We ran transition-state theory on r2SCAN+rVV10 with PBEsol's prefactor on a Cu self-adatom on Cu(111) with 25 at.% W in the outermost layer (remark: not checked against measurements; the added element's arrangement is assumed; only a scale, as the barrier is under 3 kT) and found that its adatom hop rate per path along the easy diffusion direction at 400 °C is 1.6e+11 s⁻¹.
When a single Co adatom on one layer of pseudomorphic Ag on Ru(0001) is calculated with transition-state theory on r2SCAN+rVV10 (remark: not checked against measurements; the added element's arrangement is assumed; only a scale, as the barrier is under 3 kT), the adatom hop rate per path along the easy diffusion direction at 25 °C is 3.3e+11 s⁻¹, the adatom hop rate per path along the easy diffusion direction at 100 °C is 4.7e+11 s⁻¹, the adatom hop rate per path along the easy diffusion direction at 250 °C is 7.1e+11 s⁻¹ and the adatom hop rate per path along the easy diffusion direction at 400 °C is 8.9e+11 s⁻¹.
When a single Cu adatom on Ir(111) under 3% of biaxial tension is calculated with transition-state theory on RPBE with r2SCAN+rVV10's prefactor (remark: not checked against measurements; only a scale, as the barrier is under 3 kT), the adatom hop rate per path along the easy diffusion direction at 250 °C is 1.2e+11 s⁻¹ and the adatom hop rate per path along the easy diffusion direction at 400 °C is 2.4e+11 s⁻¹.
When one Ni atom adsorbed on two epitaxial Ni monolayers constrained to the in-plane lattice of their Co(0001) substrate is calculated with transition-state theory on RPBE (remark: not checked against measurements; the added element's arrangement is assumed; only a scale, as the barrier is under 3 kT), the adatom hop rate per path along the easy diffusion direction at 100 °C is 1.8e+11 s⁻¹, the adatom hop rate per path along the easy diffusion direction at 250 °C is 3.8e+11 s⁻¹ and the adatom hop rate per path along the easy diffusion direction at 400 °C is 5.7e+11 s⁻¹.
We ran transition-state theory on r2SCAN+rVV10 on a single W adatom on one layer of pseudomorphic Nb on W(110) (remark: not checked against measurements; functionals disagree on its spin; the added element's arrangement is assumed) and found that its adatom hop rate per path along the easy diffusion direction at 25 °C is 71000 s⁻¹, its adatom hop rate per path along the easy diffusion direction at 100 °C is 2.1e+06 s⁻¹, its adatom hop rate per path along the easy diffusion direction at 250 °C is 9.9e+07 s⁻¹ and its adatom hop rate per path along the easy diffusion direction at 400 °C is 8.4e+08 s⁻¹.
When a single Rh adatom on Rh(111) with Pd in a quarter of its top layer is calculated with transition-state theory on PBEsol (remark: not checked against measurements; functionals disagree on its spin; the added element's arrangement is assumed), the adatom hop rate per path along the easy diffusion direction at 25 °C is 2900 s⁻¹, the adatom hop rate per path along the easy diffusion direction at 100 °C is 180000 s⁻¹, the adatom hop rate per path along the easy diffusion direction at 250 °C is 2e+07 s⁻¹ and the adatom hop rate per path along the easy diffusion direction at 400 °C is 2.7e+08 s⁻¹.
We ran transition-state theory on PBEsol with r2SCAN+rVV10's prefactor on a single Cu adatom on one pseudomorphic layer of Nb grown on Mo(110) (remark: not checked against measurements; the added element's arrangement is assumed) and found that its adatom hop rate per path along the easy diffusion direction at 25 °C is 4.2e+07 s⁻¹, its adatom hop rate per path along the easy diffusion direction at 100 °C is 3.3e+08 s⁻¹, its adatom hop rate per path along the easy diffusion direction at 250 °C is 3.5e+09 s⁻¹ and its adatom hop rate per path along the easy diffusion direction at 400 °C is 1.3e+10 s⁻¹.
When a single Mo adatom on Ta(110) with 0.25 ML Ga substituted into the top layer is calculated with transition-state theory on r2SCAN+rVV10 (remark: not checked against measurements; the added element's arrangement is assumed), the adatom hop rate per path along the easy diffusion direction at 25 °C is 4.4e-12 s⁻¹, the adatom hop rate per path along the easy diffusion direction at 100 °C is 3e-07 s⁻¹, the adatom hop rate per path along the easy diffusion direction at 250 °C is 0.099 s⁻¹ and the adatom hop rate per path along the easy diffusion direction at 400 °C is 110 s⁻¹.